First-principles data

rev-vdW-DF2 predicts that P in place of one Al atom 4.7 Å below the Al(111) surface has a height of P above the clean surface's top atoms of -4.29 Å, a displacement of P from the lattice site of 0.41 Å, a distance from P to the nearest Al of 2.53 Å, a Bader charge of P of -1.78 e and a largest displacement of a host atom of 0.08 Å.
rev-vdW-DF2 predicts that P_Si in RhSi(011) (MnP type, Si termination, depth 2.6 Å) (axes b < a < c) has a height of P above the clean surface's top atoms of -2.56 Å, a displacement of P from the lattice site of 0.03 Å, a distance from P to the nearest Rh of 2.31 Å, a distance from P to the nearest Si of 2.69 Å, a Bader charge of P of 0.08 e and a largest displacement of a host atom of 0.08 Å.
rev-vdW-DF2 predicts that P substituting for one Al atom at a depth of 4.2 Å in Al/Ru-terminated RuAl(110) has a height of P above the clean surface's top atoms of -4.23 Å, a displacement of P from the lattice site of 0.02 Å, a distance from P to the nearest Ru of 2.47 Å, a Bader charge of P of -0.17 e and a largest displacement of a host atom of 0.12 Å.
rev-vdW-DF2 predicts that atomic P on the Si-terminated tetragonal MoSi2(112) surface (1.2 P atoms/nm², most stable site) has a height of P above the clean surface's top atoms of 1.17 Å, a distance from P to the nearest Si of 2.20 Å, a distance from P to the nearest Mo of 2.64 Å and a Bader charge of P of -1.00 e.
rev-vdW-DF2 predicts that phosphorus incorporated substitutionally at one lattice site 4.0 Å into ferromagnetic cobalt from its (0001) surface has a height of P above the clean surface's top atoms of -4.00 Å, a displacement of P from the lattice site of 0.03 Å, a distance from P to the nearest Co of 2.42 Å, a Bader charge of P of -0.46 e, a change in the slab's magnetic moment of -2.8 μB and a largest displacement of a host atom of 0.02 Å.
rev-vdW-DF2 predicts that substitutional P at a site 3.0 Å below the Mo(100) surface has a height of P above the clean surface's top atoms of -3.21 Å, a displacement of P from the lattice site of 0.18 Å, a distance from P to the nearest Mo of 2.62 Å, a Bader charge of P of -0.83 e and a largest displacement of a host atom of 0.07 Å.
rev-vdW-DF2 predicts that P substituting for one Pt atom at a depth of 1.0 Å in Si-terminated PtSi(011) (axes b < a < c, P relaxes off the site) has a height of P above the clean surface's top atoms of 0.60 Å, a displacement of P from the lattice site of 1.85 Å, a distance from P to the nearest Si of 2.30 Å, a distance from P to the nearest Pt of 2.45 Å, a Bader charge of P of -0.65 e and a largest displacement of a host atom of 1.18 Å.
rev-vdW-DF2 predicts that substitutional P at a site 2.2 Å below the Rh(111) surface has a height of P above the clean surface's top atoms of -1.87 Å, a displacement of P from the lattice site of 0.35 Å, a distance from P to the nearest Rh of 2.39 Å, a Bader charge of P of 0.14 e and a largest displacement of a host atom of 0.09 Å.
rev-vdW-DF2 gives P in place of one Ti atom 1.3 Å below the Al-terminated γ-TiAl(110) surface (indices of the four-atom cell) a height of P above the clean surface's top atoms of -1.13 Å, a displacement of P from the lattice site of 0.19 Å, a distance from P to the nearest Ti of 2.57 Å, a distance from P to the nearest Al of 2.74 Å, a Bader charge of P of -1.60 e and a largest displacement of a host atom of 0.27 Å.
rev-vdW-DF2 predicts that an adsorbed P atom on Al3Sc(111) with mixed Al–Sc termination (1.1 P atoms/nm², most stable site) has a height of P above the clean surface's top atoms of 0.78 Å, a distance from P to the nearest Al of 2.37 Å and a Bader charge of P of -1.85 e.
rev-vdW-DF2 gives P_Ti in TiSi(210) (Si/Ti-terminated, site depth 0.8 Å) (axes b < c < a, P relaxes off the site) a height of P above the clean surface's top atoms of -0.48 Å, a displacement of P from the lattice site of 0.99 Å, a distance from P to the nearest Si of 2.20 Å, a distance from P to the nearest Ti of 2.58 Å, a Bader charge of P of -1.06 e and a largest displacement of a host atom of 0.62 Å.